DFT results

compound & symmetry & system & method & remark & result \\
\hline
a free-standing (011) film of 8 cation layers cut from polar orthorhombic (Pca21) HfO2 & - & polar axis c, 1×2 cell, with 3 × (OH⁻ added on the positive face and H⁺ added on the negative face) per 74 Å² cell & r2SCAN+rVV10 & not checked against measurements; it may have no barrier to the lower form; sensitive to the arrangement of H; only metastable; the k-mesh can miss a band edge & electron affinity (from the bulk band edge, polarization's positive face) 3.16 eV; electron affinity (from the bulk band edge, polarization's negative face) 0.93 eV \\
free-standing (110) slab of tetragonal (P42/nmc) ZrO$_{2}$ with 2 cation layers & - & indexed on a 3.6 × 3.6 × 5.2 Å cell, in-plane lattice relaxed, with areas as cut, bare, held to its symmetry & r2SCAN+rVV10 & not checked against measurements; the film left that phase as it relaxed, and what it became depends on the search & mean bond length in cation layer 1 (counted from the surface, mean of both faces) 2.179 Å \\
a-InGaZnO$_{4}$ (low density, 4.75 g/cc) & - & Ga atom (neighbours O at 1.95, 1.99 and 2.02 Å; H at 1.56 and 1.85 Å; nearest metal Ga at 2.94 Å; 1.56 Å from the defect) at an O vacancy holding two H (charge 0; as two H on metals; the missing O was bonded to 1 Ga and 2 Zn; nearest metals Ga at 1.8 Å, Zn at 2.0 Å, Zn at 2.8 Å, In at 2.9 Å and Ga at 3.7 Å) & DFT-r2SCAN & such values missed their lab check; a learned potential made the glass & quadrupole coupling C_Q of ⁷¹Ga -37.7 MHz; field-gradient asymmetry η 0.85 \\
the gas-phase dissociative electron attachment e⁻ + Hf(SiCl3)Cl3 → HfCl3⁻ + SiCl3 & - & - & PBE0-D3(BJ)//ωB97X-D3(BJ) & not checked against measurements & thermochemical threshold energy at 0 K 1.52 eV \\
AlN(10$\bar{1}$0) with all Al on-top sites singly occupied by NH$_{2}$ and all N on-top sites by H & - & band of the Al-N stretch of NH2 bonded to Al (mixed with the motion of the slab's own bonds; the lower in wavenumber of 2 such; 2 modes per cell) at the reacting site before the step N-H* + Hf(NMe2)4 → N-Hf(NMe2)3* + HNMe2, 0.9 nm² cell & r2SCAN+rVV10 & - & mean length of the stretching bonds 1.829 Å; Cartesian force constant between the bond's two atoms (along the bond) 15.4 eV/Å²; share of the named motion in the band 68 % \\
clean tetragonal SrTiO$_{3}$(001) with TiO$_{2}$ as the outermost layer & - & etch step CH3F(g) → CH3 (on 1 O) + F (on 1 Ti) (CH3F breaking its C-F bond), 1.21 nm² cell & rev-vdW-DF2//r2SCAN+rVV10 & not checked against measurements & adsorption energy before reaction (negative if bound) -0.55 eV; reaction energy (from the separated reactants to the product) -1.59 eV \\
gas-phase dissociative ionization e⁻ + GeH3(OtBu) → GeH2(OtBu)⁺ + H + 2 e⁻ & - & - & PBE0-D3(BJ)//ωB97X-D3(BJ) & not checked against measurements & thermochemical threshold energy at 0 K 10.34 eV \\
amorphous-phase In$_{2}$O$_{3}$ & - & O atom (bonded to 4 In; to 3 In without the defect; 3.46 Å from the defect) at an O vacancy (charge +2; the missing O was bonded to 4 In; nearest metals In at 2.1 Å, In at 2.2 Å, In at 2.3 Å, In at 2.7 Å and In at 3.5 Å) & LAK on r2SCAN geometries & such values missed their lab check; a learned potential made the glass; the structure isn't a minimum in HSE06; includes a lasting rearrangement of the glass; the sign means little, as η is near 1 & quadrupole coupling C_Q of ¹⁷O -2.06 MHz \\
adsorbed Si(CH$_{3}$)(OC(CH$_{3}$)(CHC(CH$_{3}$)(O))) species on the (0001) facet of Co & - & - & optB88-vdW//rev-vdW-DF2 & the same calculation in rev-vdW-DF2 missed its lab check & formation energy (against CH4(g), SiH4(g), H2O(g) and H2(g)) 2.90 eV \\
reaction [Co(NH$_{3}$)$_{4}$(H$_{2}$O)$_{2}$]³⁺ ⇌ [Co(NH$_{3}$)$_{4}$(OH)(H$_{2}$O)]²⁺ + H⁺ in aqueous solution & - & - & LC-ωPBE-D3(BJ)/SMD//B3LYP-D4 with no outer waters and a literature proton hydration energy & the same calculation in ωB97M-V/SMD missed its lab check; the method's mean absolute error on like measurements is 4.1 log units & pKa at 25 °C 2.9 \\
B_Si substitutional defect at the (110) twin boundary in MnP-type NiSi & - & one solute atom per 0.68 nm² & RPBE & not checked against measurements; the fracture surfaces are metastable & Rice-Wang change in the work of separation per solute atom (negative if embrittling) (solute left where the cleavage finds it) -0.32 eV \\
Cu6 S4 Tl1 & I4/mmm & r2SCAN structure & LAK + Boltzmann transport with a constant mean free path & the same calculation in r2SCAN missed its lab check; so anisotropic that a polycrystal's value can lie far from the mean & apparent carrier density from the size of the mean Hall coefficient at 295 K 0.770 ×10²² cm⁻³; Hall mobility at 295 K per nm of mean free path 2.23 cm²/(V s) \\
H transfer from adsorbed N$_{2}$H$_{4}$ to adsorbed acac, giving Hacac* + NH$_{2}$NH*, on Mo(110) & - & Hacac: acetylacetone (enol), acac: acetylacetonate & harmonic transition-state theory on RPBE//rev-vdW-DF2 & - & log10 of the backward rate constant in s⁻¹ (300 °C, per site at unit coverages) 6.7 \\
H_i in amorphous Ga$_{2}$O$_{3}$ & - & 180-atom sample no. 7 & r2SCAN + transition-state theory & a learned potential made the glass; the activation energy is too high, to judge by measurements & activation energy of the defect's diffusivity (charge +1, 100 to 400 °C) 1.10 eV; log10 of the diffusivity's Arrhenius prefactor in cm²/s (charge +1, 100 to 400 °C) -2.2 \\
the gas-phase protolysis WF6 + HCOOH → W(HCOO)F5 + HF & - & - & ωB97M-V//ωB97X-D3(BJ) (ωB97X-V for some structures) & - & Eckart tunneling factor at the highest transition state (100 °C) 1; Eckart tunneling factor at the highest transition state (200 °C) 1; Eckart tunneling factor at the highest transition state (300 °C) 1; Eckart tunneling factor at the highest transition state (400 °C) 1 \\
rutile SnO$_{2}$ & P4$_{2}$/mnm & silicon atom occupying a tin lattice site (Si$_{Sn}$), charge 0, atom: Sn with 6 O at 2.04 to 2.11 Å, 3.1 Å from the defect & PBEsol ΔSCF on r2SCAN geometries & such values missed their lab check, which had only other elements & core-level Sn 3d binding-energy shift (relative to the perfect crystal) 0.12 eV \\